cubic barium zirconate (space group Pm3̄m) by r2SCAN+U, scaled to measurement -> r2SCAN+U ²E → ⁴A₂ transition energy of Mn⁴⁺ 1.83 eV
wolframite-type indium tantalate, ion: Mn4+, site: In by r2SCAN+U, scaled to measurement -> r2SCAN+U ²E → ⁴A₂ transition energy of Mn⁴⁺ 1.85 eV
indium aluminum oxide (InAlO₃) (space group C2/m) by r2SCAN+U, scaled to measurement -> r2SCAN+U ²E → ⁴A₂ transition energy of Mn⁴⁺ 1.91 eV